{"formula": "rhombohedral Au6In", "sg": "R-3", "xc": "r²SCAN", "density of states within about 0.2 eV of the Fermi level [states/eV per atom]": 0.302}
{"formula": "monoclinic CsCuAs", "sg": "C2/m", "case": "-1.5% equibiaxial strain in (100)", "xc": "r2SCAN+D3(BJ)", "density of states within about 0.2 eV of the Fermi level [states/eV per atom]": 0.607}
{"formula": "tetragonal Ti2WMn3", "sg": "P4/mmm", "xc": "BEEF-vdW", "density of states within about 0.2 eV of the Fermi level [states/eV per atom]": 0.614, "spin polarisation near the Fermi level [%]": -33.86, "largest spin moment on one atom [μB]": 0.634}
{"formula": "tetragonal Mn2Fe5Pd", "sg": "P4mm", "xc": "MGGAC", "density of states within about 0.2 eV of the Fermi level [states/eV per atom]": 0.705, "spin polarisation near the Fermi level [%]": -20.58, "largest spin moment on one atom [μB]": 3.575}
{"formula": "tetragonal Mn2FePtPd2", "sg": "P4mm", "case": "+3% axial strain along [110] at fixed cross-section", "xc": "LDA (VWN)", "remark": "not the ground state", "density of states within about 0.2 eV of the Fermi level [states/eV per atom]": 0.705, "spin polarisation near the Fermi level [%]": -58.04, "largest spin moment on one atom [μB]": 3.912}
{"formula": "tetragonal Pt5PbP", "sg": "P4/mmm", "case": "+1.2% equibiaxial strain in (110)", "xc": "rVV10", "density of states within about 0.2 eV of the Fermi level [states/eV per atom]": 0.363}
{"formula": "potarite (PdHg)", "case": "shear strain of +4.5% between the [100] and [001] directions", "xc": "rSCAN", "density of states within about 0.2 eV of the Fermi level [states/eV per atom]": 0.262, "mean Fermi velocity [10⁵ m/s]": 10.12}
{"formula": "inverse Heusler Fe2CoGe", "case": "uniaxial strain ε = +2% along [001]", "xc": "r²SCAN", "density of states within about 0.2 eV of the Fermi level [states/eV per atom]": 0.674, "mean Fermi velocity [10⁵ m/s]": 3.636, "spin polarisation near the Fermi level [%]": -39.33, "largest spin moment on one atom [μB]": 2.816, "uniaxial stress, positive in tension [GPa]": 2.097}
{"formula": "hexagonal Ti5Si", "sg": "P-62m", "case": "at a pressure of 5 GPa", "xc": "LAK", "density of states within about 0.2 eV of the Fermi level [states/eV per atom]": 0.945}
{"formula": "tetragonal TaNi6Sb", "sg": "P4/mmm", "xc": "TM", "density of states within about 0.2 eV of the Fermi level [states/eV per atom]": 0.750}
{"formula": "orthorhombic Sr4Ni3P", "sg": "Pmm2", "xc": "HISS+SOC", "density of states within about 0.2 eV of the Fermi level [states/eV per atom]": 0.377}
{"formula": "D019 Fe3Ga", "case": "spin-parallel state", "lab value": "Fe3Ga (Fm-3m): ordered moment = 1.5 μB (for Fe, 298 K, site A)", "xc": "r²SCAN", "density of states within about 0.2 eV of the Fermi level [states/eV per atom]": 0.510, "spin polarisation near the Fermi level [%]": -33.16, "largest spin moment on one atom [μB]": 2.496}
{"formula": "tetragonal ScRhSnAl4", "sg": "P4/mmm", "case": "-1% equibiaxial strain in (100)", "xc": "SOGGA", "density of states within about 0.2 eV of the Fermi level [states/eV per atom]": 0.338, "energy relative to the unstrained cell [meV/atom]": 2.667, "mean in-plane stress, positive in tension [GPa]": -2.396}
{"formula": "Sr2Rh2GeSi", "sg": "P4mm", "case": "-3% biaxial strain in the (001) plane", "xc": "MS2", "density of states within about 0.2 eV of the Fermi level [states/eV per atom]": 0.505}
{"formula": "Ni5LiP", "sg": "P4/mmm", "case": "+1.5% uniaxial strain along [110]", "xc": "HSE06", "remark": "doubtful: the cells may be in different spin or electronic states, so their differences needn't come from the stated change", "density of states within about 0.2 eV of the Fermi level [states/eV per atom]": 0.302, "spin polarisation near the Fermi level [%]": -20.50, "largest spin moment on one atom [μB]": 0.919, "energy relative to the unstrained cell [meV/atom]": -7.595, "uniaxial stress, positive in tension [GPa]": 2.367}
{"formula": "orthorhombic Hf5Pd", "sg": "Cmmm", "case": "uniaxial strain ε = +1% along [100]", "xc": "r2SCAN+rVV10", "density of states within about 0.2 eV of the Fermi level [states/eV per atom]": 1.136}
{"formula": "monoclinic La2Mo2Al2C", "sg": "C2/m", "case": "using the La2Fe2Al2C cell parameters", "xc": "MS0", "density of states within about 0.2 eV of the Fermi level [states/eV per atom]": 0.821}
{"formula": "Ru3CoNiGa5", "sg": "P4mm", "case": "at 8 GPa", "xc": "HSEsol", "density of states within about 0.2 eV of the Fermi level [states/eV per atom]": 0.292}
{"formula": "triclinic Ag5Sn2", "sg": "P-1", "case": "-1.6% equibiaxial strain in (010)", "xc": "r²SCAN", "density of states within about 0.2 eV of the Fermi level [states/eV per atom]": 0.310, "energy relative to the unstrained cell [meV/atom]": 2.510, "mean in-plane stress, positive in tension [GPa]": -1.018}
{"formula": "La2FeIr4Si3", "sg": "P-4m2", "xc": "r²SCAN", "remark": "not the ground state", "density of states within about 0.2 eV of the Fermi level [states/eV per atom]": 0.558, "spin polarisation near the Fermi level [%]": -23.82, "shear modulus (Hill average) [GPa]": 69.97, "Young's modulus (Hill average) [GPa]": 184.8, "elastic constant C11 [GPa]": 257.0, "elastic constant C12 [GPa]": 135.1}
{"formula": "Mg2Al6N", "sg": "Fm-3m", "xc": "WC", "density of states within about 0.2 eV of the Fermi level [states/eV per atom]": 0.506}
{"formula": "hexagonal CoAl6Ge2", "sg": "P-6", "case": "uniaxial strain ε = -1.5% along [11-20]", "xc": "PBEsol", "density of states within about 0.2 eV of the Fermi level [states/eV per atom]": 0.332, "energy relative to the unstrained cell [meV/atom]": 0.856, "uniaxial stress, positive in tension [GPa]": -1.116}
{"formula": "tetragonal MgSc2Fe", "sg": "P4/mmm", "case": "-2% equibiaxial strain in (001)", "xc": "revTPSS", "remark": "doubtful", "density of states within about 0.2 eV of the Fermi level [states/eV per atom]": 0.424, "mean Fermi velocity [10⁵ m/s]": 3.423}
{"formula": "hexagonal Cu3Sn", "sg": "P6_3/mmc", "case": "+2.4% equibiaxial strain in (11-20)", "xc": "LDA", "density of states within about 0.2 eV of the Fermi level [states/eV per atom]": 0.272, "energy relative to the unstrained cell [meV/atom]": 8.334, "mean in-plane stress, positive in tension [GPa]": 4.155}
{"formula": "tetragonal La3RhTe2", "sg": "I4/mmm", "case": "using the La3RhSe2 cell parameters", "xc": "AM05", "density of states within about 0.2 eV of the Fermi level [states/eV per atom]": 0.844}
{"formula": "Ge3Si2C", "sg": "Cm", "case": "+2% biaxial strain in the (001) plane", "xc": "TM", "density of states within about 0.2 eV of the Fermi level [states/eV per atom]": 0.075}
{"formula": "cubic Co7In", "sg": "Fm-3m", "case": "at a pressure of 7.5 GPa", "xc": "LDA", "density of states within about 0.2 eV of the Fermi level [states/eV per atom]": 1.595, "spin polarisation near the Fermi level [%]": -61.54, "largest spin moment on one atom [μB]": 1.409}
{"formula": "In3GaAs3P", "sg": "P4/mmm", "xc": "PBEsol", "density of states within about 0.2 eV of the Fermi level [states/eV per atom]": 0.508}
{"formula": "orthorhombic RuPd3Pt2Si3", "sg": "Amm2", "xc": "r²SCAN", "density of states within about 0.2 eV of the Fermi level [states/eV per atom]": 0.479, "shear modulus (Hill average) [GPa]": 51.36, "Young's modulus (Hill average) [GPa]": 141.9, "Poisson's ratio (Hill average)": 0.382, "longitudinal speed of sound in a polycrystal [km/s]": 4.831, "transverse speed of sound in a polycrystal [km/s]": 2.111}
{"formula": "tetragonal CsO2", "sg": "I4/mmm", "case": "-1.2% biaxial strain in the (001) plane", "xc": "optB88-vdW", "remark": "doubtful: the average over energy may be far from the value at the Fermi level itself, and can even change the other way", "density of states within about 0.2 eV of the Fermi level [states/eV per atom]": 2.279}
{"formula": "RbPrSe2", "sg": "R-3m", "case": "at 0.5 GPa", "xc": "mBEEF", "remark": "doubtful", "density of states within about 0.2 eV of the Fermi level [states/eV per atom]": 0.944}
{"formula": "rhombohedral La2PtNi3", "sg": "R-3m", "xc": "vdW-DF-cx", "density of states within about 0.2 eV of the Fermi level [states/eV per atom]": 0.580}